Calculated properties

Compound  Space group  Case  Theory  Remark  Result
NiSi  Pnma  free-standing 1 nm diameter [010] nanowire, 22-atom Ni11Si11 repeat unit  PBEsol on rescaled r2SCAN geometries  not checked against measurements  excess energy with respect to bulk at 0 K 0.683 eV atom⁻¹; effective surface energy γ_eff at 0 K (excess energy per nominal area) 2.31 J/m²
WSi2  I4/mmm  free-standing 1.03 nm diameter [001] nanowire, 48-atom W16Si32 repeat unit  r2SCAN meta-GGA  not checked against measurements  excess energy with respect to bulk at 0 K 0.818 eV atom⁻¹; effective surface energy γ_eff at 0 K (excess energy per nominal area) 2.50 J/m²
CoSi  P213  free-standing 0.75 nm diameter [111] nanowire, 32 atoms per repeat, as Co16Si16  PBEsol on rescaled r2SCAN geometries  not checked against measurements; partly reconstructed from the ideal cut  excess energy with respect to bulk at 0 K 1.035 eV atom⁻¹; effective surface energy γ_eff at 0 K (excess energy per nominal area) 2.95 J/m²
Al3Sc  Pm-3m  free-standing 0.46 nm diameter [100] nanowire, 4 atoms per repeat, as Al3Sc  RPBE on rescaled r2SCAN geometries  not checked against measurements  excess energy with respect to bulk at 0 K 1.474 eV atom⁻¹; effective surface energy γ_eff at 0 K (excess energy per nominal area) 1.56 J/m²
IrAl  Pm-3m  free-standing 1.95 nm thick (100) film, 13 atomic layers, symmetric Al termination  PBEsol on rescaled r2SCAN geometries  not checked against measurements; the relaxation wasn't fully converged  energy per atom relative to the bulk crystal at 0 K (excess atoms referenced to Al metal) 0.152 eV atom⁻¹; E_excess/A_nominal at 0 K (surplus atoms vs. metallic Al) 1.77 J/m²
Co  P63/mmc  free-standing 0.58 nm diameter [0001] nanowire, 10 atoms/cell  RPBE on rescaled PBEsol geometries  not checked against measurements  excess energy with respect to bulk at 0 K 1.091 eV atom⁻¹; effective surface energy γ_eff at 0 K (excess energy per nominal area) 2.32 J/m²
CuAl2  I4/mcm  free-standing 0.48 nm diameter [001] nanowire, 6-atom Al4Cu2 repeat unit  RPBE on rescaled r2SCAN geometries  not checked against measurements  excess energy with respect to bulk at 0 K 0.933 eV atom⁻¹; effective surface energy γ_eff at 0 K (excess energy per nominal area) 1.20 J/m²
Al3Ti  I4/mmm  free-standing 0.23 nm thick (112) film, D022 structure, 1 atomic layer  r2SCAN meta-GGA  not checked against measurements; magnetic here, unlike the bulk, perhaps spuriously  excess energy with respect to bulk at 0 K 1.337 eV atom⁻¹; effective surface energy γ_eff at 0 K (excess energy per nominal area) 1.57 J/m²
Ir  Fm-3m  free-standing 1.23 nm diameter [100] nanowire, 32 atoms per repeat  PBEsol on rescaled r2SCAN geometries  not checked against measurements  excess energy with respect to bulk at 0 K 1.038 eV atom⁻¹; effective surface energy γ_eff at 0 K (excess energy per nominal area) 3.61 J/m²
MoSi2  I4/mmm  free-standing 0.46 nm diameter [100] nanowire, 4-atom Mo2Si2 repeat unit  r2SCAN meta-GGA  not checked against measurements; magnetic here, unlike the bulk, perhaps spuriously  energy per atom relative to the bulk crystal at 0 K (excess atoms referenced to Mo metal) 1.821 eV atom⁻¹; E_excess/A_nominal at 0 K (surplus atoms vs. metallic Mo) 2.52 J/m²
TiAl  P4/mmm  free-standing 0.23 nm thick (111) film, 1 monolayer, Miller indices based on the 4-atom cell  r2SCAN meta-GGA  not checked against measurements; magnetic here, unlike the bulk, perhaps spuriously  excess energy with respect to bulk at 0 K 1.558 eV atom⁻¹; effective surface energy γ_eff at 0 K (excess energy per nominal area) 1.80 J/m²
Ag  Fm-3m  free-standing 1.32 nm diameter [110] nanowire, 23 atoms per repeat  r2SCAN meta-GGA  not checked against measurements  excess energy with respect to bulk at 0 K 0.336 eV atom⁻¹; effective surface energy γ_eff at 0 K (excess energy per nominal area) 1.03 J/m²
NiAl  Pm-3m  free-standing 0.46 nm diameter [100] nanowire, 4-atom Al2Ni2 repeat unit  r2SCAN meta-GGA  not checked against measurements; the relaxation wasn't fully converged; magnetic here, unlike the bulk, perhaps spuriously  excess energy with respect to bulk at 0 K 1.587 eV atom⁻¹; effective surface energy γ_eff at 0 K (excess energy per nominal area) 2.48 J/m²
Nb  Im-3m  free-standing 1.16 nm thick (100) film, 7 atomic layers  PBEsol on rescaled r2SCAN geometries  not checked against measurements  excess energy with respect to bulk at 0 K 0.507 eV atom⁻¹; effective surface energy γ_eff at 0 K (excess energy per nominal area) 2.64 J/m²
TaAs  I41md  free-standing 0.67 nm thick (112) film, asymmetric slab of 6 atomic layers, Ta-terminated top surface  PBEsol on rescaled r2SCAN geometries  not checked against measurements  excess energy with respect to bulk at 0 K 0.685 eV atom⁻¹; effective surface energy γ_eff at 0 K (excess energy per nominal area) 2.16 J/m²
Pt  Fm-3m  free-standing 0.93 nm diameter [111] nanowire, 31 atoms/cell  r2SCAN on rescaled PBEsol geometries  not checked against measurements  excess energy with respect to bulk at 0 K 0.901 eV atom⁻¹; effective surface energy γ_eff at 0 K (excess energy per nominal area) 2.21 J/m²
Ru  P63/mmc  free-standing 1.88 nm thick (10-10) film, 16 atomic layers thick, outermost Ru layer on each side 0.78 Å from the subsurface layer before relaxation  RPBE on rescaled r2SCAN geometries  not checked against measurements  excess energy with respect to bulk at 0 K 0.251 eV atom⁻¹; effective surface energy γ_eff at 0 K (excess energy per nominal area) 2.74 J/m²
TiN  Fm-3m  free-standing 0.98 nm diameter [110] nanowire, 24-atom Ti12N12 repeat unit  RPBE on rescaled r2SCAN geometries  not checked against measurements  excess energy with respect to bulk at 0 K 0.562 eV atom⁻¹; effective surface energy γ_eff at 0 K (excess energy per nominal area) 2.29 J/m²
CoAl  Pm-3m  free-standing 0.78 nm diameter [100] nanowire, 12 atoms per repeat, as Al6Co6  RPBE on rescaled PBEsol geometries  not checked against measurements  excess energy with respect to bulk at 0 K 0.867 eV atom⁻¹; effective surface energy γ_eff at 0 K (excess energy per nominal area) 2.33 J/m²
TaN  P-6m2  free-standing 0.46 nm diameter [10-10] nanowire, 8 atoms per repeat, as Ta4N4  r2SCAN meta-GGA  not checked against measurements; partly reconstructed from the ideal cut  excess energy with respect to bulk at 0 K 1.681 eV atom⁻¹; effective surface energy γ_eff at 0 K (excess energy per nominal area) 2.90 J/m²
Os  P63/mmc  free-standing 1.08 nm thick (0001) film, number of atomic layers N = 5  PBEsol on rescaled r2SCAN geometries  not checked against measurements  excess energy with respect to bulk at 0 K 0.553 eV atom⁻¹; effective surface energy γ_eff at 0 K (excess energy per nominal area) 3.43 J/m²
Al  Fm-3m  free-standing 1.98 nm diameter [110] nanowire, 55 atoms/cell  r2SCAN meta-GGA  not checked against measurements  excess energy with respect to bulk at 0 K 0.216 eV atom⁻¹; effective surface energy γ_eff at 0 K (excess energy per nominal area) 1.08 J/m²
CoSi2  Fm-3m  free-standing 3.07 nm thick (111) film, 30-atomic-layer slab, Si-terminated on both sides, unrelaxed spacing of 0.77 Å to the subsurface Co layer  r2SCAN meta-GGA  not checked against measurements  excess energy with respect to bulk at 0 K 0.086 eV atom⁻¹; effective surface energy γ_eff at 0 K (excess energy per nominal area) 1.69 J/m²
RuAl  Pm-3m  free-standing 0.63 nm thick (110) film, 3 atomic layers  RPBE on rescaled r2SCAN geometries  not checked against measurements  excess energy with respect to bulk at 0 K 0.550 eV atom⁻¹; effective surface energy γ_eff at 0 K (excess energy per nominal area) 2.05 J/m²
RuSi  Pm-3m  free-standing 0.47 nm diameter [100] nanowire, 4-atom Ru2Si2 repeat unit  PBEsol on rescaled r2SCAN geometries  not checked against measurements  excess energy with respect to bulk at 0 K 1.898 eV atom⁻¹; effective surface energy γ_eff at 0 K (excess energy per nominal area) 2.86 J/m²
Mo  Im-3m  free-standing 1.04 nm diameter [110] nanowire, 24 atoms/cell  r2SCAN meta-GGA  not checked against measurements; magnetic here, unlike the bulk, perhaps spuriously  excess energy with respect to bulk at 0 K 1.245 eV atom⁻¹; effective surface energy γ_eff at 0 K (excess energy per nominal area) 3.30 J/m²
Rh  Fm-3m  free-standing 1.71 nm thick (100) film, 9 atomic layers  r2SCAN meta-GGA  not checked against measurements  excess energy with respect to bulk at 0 K 0.261 eV atom⁻¹; effective surface energy γ_eff at 0 K (excess energy per nominal area) 2.60 J/m²
Mo3Al  Pm-3n  free-standing 0.19 nm thick (100) film, 1 atomic layer, both faces Al/Mo-terminated  r2SCAN meta-GGA  not checked against measurements; magnetic here, unlike the bulk, perhaps spuriously  energy per atom relative to the bulk crystal at 0 K (excess atoms referenced to Al metal) 2.732 eV atom⁻¹; E_excess/A_nominal at 0 K (surplus atoms vs. metallic Al) 2.68 J/m²
Pd2Si  P-62m  free-standing 0.45 nm diameter [0001] nanowire, 4 atoms per repeat, as Pd2Si2  PBEsol on rescaled r2SCAN geometries  not checked against measurements; partly reconstructed from the ideal cut  per-atom excess energy E_exc vs. bulk (0 K, extra atoms vs. diamond Si) 1.478 eV atom⁻¹; 0 K surface excess energy per nominal area with a diamond-cubic silicon reservoir for off-stoichiometric atoms 1.92 J/m²
ZrN  Fm-3m  free-standing 0.81 nm diameter [110] nanowire, 14-atom Zr7N7 repeat unit  RPBE on rescaled r2SCAN geometries  not checked against measurements  excess energy with respect to bulk at 0 K 0.776 eV atom⁻¹; effective surface energy γ_eff at 0 K (excess energy per nominal area) 2.07 J/m²
NiSi2  Fm-3m  free-standing 0.81 nm diameter [110] nanowire, 15-atom Ni5Si10 repeat unit  RPBE on rescaled r2SCAN geometries  not checked against measurements; run without spin, though it may be magnetic  excess energy with respect to bulk at 0 K 0.520 eV atom⁻¹; effective surface energy γ_eff at 0 K (excess energy per nominal area) 1.25 J/m²
W  Im-3m  free-standing 0.94 nm diameter [111] nanowire, 12 atoms/cell  RPBE on rescaled r2SCAN geometries  not checked against measurements  excess energy with respect to bulk at 0 K 1.442 eV atom⁻¹; effective surface energy γ_eff at 0 K (excess energy per nominal area) 3.35 J/m²